Calculated properties

Compound  Space group  Case  Method  Remark  Result
missing O atom near the interface of amorphous ZrO₂ with amorphous SiO₂  -  1.4 Å into the amorphous SiO2 from interface 2, at a site bonded to 2 Si + 1 Zr  TASK  one site in one model; not converged with the cell's size; the same calculation in HSE06 missed its lab check  (0/-1) charge transition level above the VBM of amorphous ZrO₂ 4.58 eV
amorphous mixed oxide of indium, gallium and zinc in the atomic proportions 4:1:1  -  O atom (bonded to 3 In and 1 Zn; 2.71 Å from the defect) at an O vacancy (charge 0; the missing O was bonded to 3 In and 2 Zn; nearest metals In at 1.5 Å, In at 2.3 Å, In at 2.4 Å, Zn at 2.4 Å and Zn at 2.5 Å)  HSE06 on r2SCAN geometries  such values missed their lab check; a learned potential made the glass  ¹⁷O NMR quadrupolar coupling parameter C_Q -1.96 MHz
4H-SiC  -  complex formed by substitutional Sc on the Si site and substitutional Cl on the C site, in its lowest form at each charge  HSE06  not checked against measurements  P_min (q = 0), lowest principal value of the elastic dipole tensor P_ij (P > 0 for expansion) 16.2 eV; intermediate eigenvalue of the elastic dipole tensor in charge state 0 (positive for lattice expansion) 35.5 eV; P_1 in the 0 charge state (elastic dipole principal values ordered P_1 ≥ P_2 ≥ P_3, positive for dilatation of the crystal) 39.1 eV
interstitial Ag in amorphous Si₃N₄  -  charge +2, Fermi level at mid-gap, mean over cells' lowest sites  HSE06 on r2SCAN geometries  not checked against measurements; a learned potential made the glass; charge or spin leaves the guest in some cells; the guest binds to a flaw of the glass in some cells  E_sol vs. isolated Ag atom 1.11 eV
a-InGaZnO₄ terminated by OH at an areal density of 6.9 nm⁻²  -  band of the torsion of CH3 bonded to C (2 modes per cell) at the reacting site before the step O-SiH2(NHtBu)* + H2O → O-SiH2(OH)* + tBuNH2 (earlier: SiH2(NHtBu)2 binds at O-H and loses NHtBu as tBuNH2), 1.2 nm² cell  r2SCAN+rVV10  not checked against measurements; one small patch, and a learned potential made the glass  infrared band strength per cell for out-of-plane polarisation 0.0 km/mol
fourth transition state in the aqueous cleavage of the Si-O bond of SiF3-OSi(NH2)3 (a cluster model of silicon oxynitride) by H3PO4  -  3 further explicit waters, etchant at 1 mol/L, associative path; at this point: H transfer  ωB97M-V/SMD//B3LYP-D4  -  Si-O WBO (bond to leaving group) 0.41; IAO charge on the central Si atom 1.94 e; partial charge on the leaving oxygen from intrinsic atomic orbital analysis -0.91 e
wz-ZnO:Na,Ga with 4.17% Na and 4.17% Ga as percentages of all cation sites  -  stress-free, one quasi-random Zn44Na2Ga2O48 cell, uniform polarization reversal through the layered hexagonal structure  r2SCAN+rVV10  -  V/N_cation at the transition state 22.49 Å^3; transition-state c/a ratio 1.294; computed E_g (at the transition state) 1.32 eV
amorphous SiOₓ with x = 1.75 (modelled as Si40O70)  -  one HF molecule, at one cell's bottleneck, in a ring of 8 Si and 7 O atoms, centred 2.48 Å from the nearest atom of the undisturbed glass, closest contact H to O 1.66 Å  r2SCAN+rVV10  the glass is a bond-switching model  hop length d over the migration barrier 3.0 Å; max. net displacement of a matrix atom in the diffusion jump 0.1 Å; single-hop migration barrier from the shallower site (coarser settings) 0.14 eV; barrier height of that single hop above the lower of its two minima, at coarser numerical settings 0.16 eV
tetragonal CuAl₂  I4/mcm  random distribution of Ge on the Al sublattice, 11.9 per 100 lattice sites, or 18% of the Al sites  PBEsol  -  g(E_F), electronic density of states per atom at the Fermi level 0.29 states/(eV atom)
wurtzite AlN  P63mc  S on N's site next to Zr on Al's site, in its lowest form at each charge  HSE06  not checked against measurements  change in defect formation energy at -1.5% volumetric strain under hydrostatic deformation, charge state 0 443 meV; change in defect formation energy at +1.5% volumetric strain under hydrostatic deformation, charge state 0 -430 meV; E_form(ε_biax = -2%) − E_form(ε_biax = 0), (001) plane, q = 0 934 meV; E_form(ε_biax = +2%) − E_form(ε_biax = 0), (001) plane, q = 0 -909 meV; strain-induced shift in formation energy for the lowest-energy defect orientation, uniaxial stress along [100], -1% strain, q = 0 161 meV; strain-induced shift in formation energy for the lowest-energy defect orientation, uniaxial stress along [100], +1% strain, q = 0 -167 meV
HF-induced splitting of Si(OH)F₂-OSiH₃ (SiO₂ model cluster) at its Si–O bond under aqueous conditions  -  1 further explicit water, etchant at 1 mol/L, associative path  PBE0-D3(BJ)/SMD//B3LYP-D4  this method missed its lab check  G(reactant complex) − G(separated reactants) at 25 °C 19.9 kJ mol⁻¹; ΔG at 25 °C from the separated reactants to the first transition state (Si–F bond formation with hydrogen transfer) 44.1 kJ mol⁻¹; relative free energy ΔG of the adduct IM1 at 25 °C (separated reactants taken as zero) 43.2 kJ mol⁻¹; G_rel of the 2nd TS (H transfer, 25 °C, reference: reactants at infinite separation) 48.8 kJ mol⁻¹; relative Gibbs energy of the adduct INT2 (25 °C, separated reactants as zero) 15.5 kJ mol⁻¹; ΔG(separated reactants → TS3) at 25 °C with 2 H transfers in TS3 52.5 kJ mol⁻¹
Mo(PF3)5 adsorbed on Mo(110) precovered with 6.8 O per nm²  -  1.75 nm² cell  rev-vdW-DF2  a bond is so stretched that an adsorbate may be little more than its pieces  nearest-neighbour distance from adsorbate Mo to surface Mo 2.74 Å; shortest adsorbate-to-substrate F–Mo bond distance 2.27 Å; shortest adsorbate-to-substrate P–Mo bond distance 2.31 Å; longest intra-adsorbate F-P bond length 1.73 Å; longest intra-adsorbate Mo-P bond length 2.98 Å; length of the Mo–F bond in the adsorbed state 2.46 Å
c-BAs  -  Be at an interstitial site, in the lowest form on its migration path  PBEsol  not checked against measurements  ΔV_rel (q = +2, E_F = E_V) 7.1 Å^3; relaxation volume in charge state +2 with the Fermi level at the conduction band minimum 4.8 Å^3
gaseous Zr(CH2tBu)Cl3  -  name: trichloro(neopentyl)zirconium  binary-encounter-Bethe (BEB) theory on G0W0 levels//ωB97X-D3(BJ)  not checked against measurements  peak electron-impact TICS 29.0 Å²; electron energy at the ionization cross section maximum 71 eV
tetragonal Ru₂Al₃  I4/mmm  substitutional Ga on the Ru site  optB86b-vdW on r2SCAN geometries  not checked against measurements  solution energy of Ga relative to bulk Ga and bulk Ru 1.75 eV
tetragonal Hf₀.₂₅Zr₀.₇₅O₂:Si (P42/nmc, Si at 3.12% of cations)  -  stress-free, one quasi-random Zr24Hf7SiO64 cell  r2SCAN+rVV10  -  volume per cation site 33.30 Å^3
hydroxylated monoclinic HfO2(-111), with 2.3 terminal OH, 2.3 bridging OH and 2.3 H2O per nm²  -  reaction O-H* + TiCl4 → O-TiCl3* + HCl (first ligand exchange), 1.31 nm² cell  rev-vdW-DF2//r2SCAN+rVV10  r2SCAN+rVV10 missed its lab check on barriers; a lower path may exist; other bonds change too  energy barrier relative to the adsorbed reactants 0.81 eV; TS energy relative to isolated reactants -0.92 eV; ΔE‡_rev (from an intermediate) 0.88 eV; effective barrier with desorption included (largest climb from any state to a later one along the reaction path) 0.81 eV
adlayer of MeCp on Al-terminated D023-ZrAl3(110)  -  2.45 nm² cell  rev-vdW-DF2  -  work function at a coverage of 0.4 per nm² 4.04 eV; average net Bader charge on each adsorbate at 0.4 nm^-2 -0.80 e; work function at a coverage of 0.8 per nm² 3.96 eV; average net Bader charge on each adsorbate at 0.8 nm^-2 -0.81 e; work function at a coverage of 1.2 per nm² 3.83 eV; average net Bader charge on each adsorbate at 1.2 nm^-2 -0.80 e
wurtzite ZnO  P6₃mc  complex formed by a vacancy on the Zn sublattice and substitutional N on the O site, net spin 2 μB at charge -1 and 1 μB at charge -2  HISS  one charge is never the lowest (negative U); such values missed their lab check  vertical emission energy for radiative capture of an electron by the defect in charge state -1 0.26 eV; vertical photoionization energy for electron emission from charge state -2 2.40 eV; vertical emission energy for radiative hole capture at charge state -2 1.06 eV; vertical photoionization energy for hole emission from charge state -1 3.20 eV
cubic TaC  Fm3̄m  substitutional Ir on the C site  PBEsol on r2SCAN geometries  not checked against measurements  dissolution energy of Ir with bulk Ir and diamond as reference states 5.04 eV
wz-Al₀.₆₇Sc₀.₃₃N:Mg,Ti with 4.17% Mg and 4.17% Ti as percentages of all cation sites  -  stress-free, one quasi-random Al28Sc16Ti2Mg2N48 cell  r2SCAN  the same calculation in HSE06 missed its lab check  computed E_g (counting any defect levels) 2.93 eV
the aqueous equilibrium [Fe(H2O)6]³⁺ + C7H4O3²⁻ ⇌ [Fe(C7H4O3)(H2O)4]⁺ + 2 H2O  -  ligand, in any protonation state: salicylate  ωB97M-V/C-PCM//B3LYP-D4 with no outer waters  the same calculation in ωB97M-V/SMD missed its lab check  binding constant expressed as log10 K at 25 °C 53.6
the gas-phase dissociation Al(allyl)3 → Al(allyl)2 + allyl  -  -  CCSD(T)//ωB97X-D3(BJ)  not checked against measurements  ΔE_diss(0 K) 2.78 eV
hydroxyl-covered anatase TiO₂(001) with a terminal OH density of 4.7 × 10¹⁴ cm⁻²  -  N atom (bonded to 2 C and Si, and to Ti of the surface) of intact adsorbed trimethyl(pyrrolidino)silane, coverage 0.78 per nm²  HSE06 ΔSCF on r2SCAN+rVV10 geometries  not checked against measurements; the real surface's full reconstruction is left out; at best metastable, as a reacted form is lower  core-level N 1s binding-energy shift (relative to N bonded to 2 C and Si in gaseous SiMe3(NC4H8)) 0.64 eV
indium zinc oxide (amorphous, 1 In per 2 Zn)  -  O atom (neighbours In at 2.05 Å (which has 4 O), In at 2.20 Å (6 O), In at 2.45 Å (6 O), In at 2.49 Å (6 O); 2.19 Å from the defect) at an O vacancy (charge +2; the missing O was bonded to 2 In and 2 Zn; nearest metals In at 2.2 Å, Zn at 2.2 Å, In at 2.3 Å, Zn at 2.8 Å and Zn at 3.4 Å)  r2SCAN with a full core hole  such values missed their lab check; a learned potential made the glass  O K-edge onset energy relative to that of the same atom in the defect-free cell -1.05 eV; O K-edge NEXAFS centroid shift referenced to the same atom without the defect -0.33 eV
amorphous In-Ga-Zn oxide (In:Ga:Zn = 10:1:1)  -  O atom (bonded to 3 In; 2.85 Å from the defect) at an O vacancy with one H 2.1 Å away (charge -1; as H on metal; the missing O was bonded to 3 In and 1 Zn; the metals nearest to the vacant site are In at 1.6 Å, In at 1.8 Å, Zn at 2.4 Å, In at 2.8 Å and In at 3.5 Å)  r2SCAN  such values missed their lab check; a learned potential made the glass; it may ionize in a larger cell; metals trap two of the electrons, and in HSE06 such forms are almost never as stable as charge +1  ¹⁷O NMR quadrupolar coupling parameter C_Q 2.77 MHz; η_Q 0.16
the reactant complex of the gas-phase abstraction Pt(CH3)2(cod) + Br → Pt(cyclo[CH2CH2CHCHCH2CHCHCH])(CH3)2 + HBr  -  doublet; cod: 1,5-cyclooctadiene  ωB97X-D3(BJ)  -  entropy relative to the separated reactants at 298 K and 1 bar -120.1 J/(mol K); internuclear distance R(Pt–Br) of the additional bond between the two reactant fragments 2.59 Å; Mayer bond index of the additional Pt–Br bond joining the two reactants 0.73; q_Hirshfeld (first reactant fragment) 0.29 e; spin density summed over the first reactant's atoms 0.67
Hf₂Si₂O₅N₂ glass  -  reaction Hf-O + NH3 → Hf-NH2 + H-O of one molecule with one Hf-O bond, at one 1.89 Å bond picked as typical, with the attacked Hf bonded to 3 O and 2 N, and the leaving O to 1 Si and 1 Hf at an angle of 157° to the bond, with the molecule beside it, before it reacts  r2SCAN+rVV10  a learned potential made the glass  internuclear distance r between the attacked hafnium and the leaving oxygen 1.89 Å; d(Hf–N) between the attacked atom and the N from the molecule 2.39 Å; N(molecule)–H(transferred) distance 1.03 Å; internuclear distance r from the migrating H to the leaving-group O 2.66 Å
gas-phase dissociation SeH(NHtBu) → Se(NHtBu) + H  -  -  ωB97M-V//ωB97X-D3(BJ)  not checked against measurements  ΔE_diss(0 K) 2.71 eV
bare Ni(111)  -  ordered monolayer of the amine C12H27N (R-NH2 → RNH2*, R = dodecyl), 4.81 molecules per nm², 1 per cell  rev-vdW-DF2  not checked against measurements  per-molecule reaction energy ΔE_r (from the uncoated surface and gaseous reactant, ΔE_r < 0 favorable) -1.75 eV; SAM formation energy per area vs the unfunctionalized surface and gas-phase precursor (favorable when negative) -8.4 eV/nm²; substrate work function before coating 5.36 eV
reaction TiCpCl3* → TiCl3* + (Cp)* on Si-terminated C54-TiSi2(111) precovered with 8.8 Si per nm²  -  1.36 nm² cell  optB88-vdW//rev-vdW-DF2  the same calculation in rev-vdW-DF2 missed its lab check on clean surfaces' barriers; it binds differently on the clean surface  ΔE_TS relative to the clean surface (gas-phase reference for both) 0.52 eV
the reaction Si3H8* → SiH3SiHSiH3* + H* on Ni/Si-terminated NiSi(111) precovered with 0.6 iPr-dad per nm²  -  1.54 nm² cell, iPr-dad: 1,4-diisopropyl-1,4-diazabutadiene  r2SCAN+rVV10//rev-vdW-DF2  the same calculation in rev-vdW-DF2 missed its lab check on clean surfaces' barriers; an adsorbed state may be short-lived; getting through the layer probably has a higher barrier; no saddle, as the path falls straight to the products; the top lies below the separated reactants or products  energy barrier of the proposed pathway from the adsorbed reactant -0.25 eV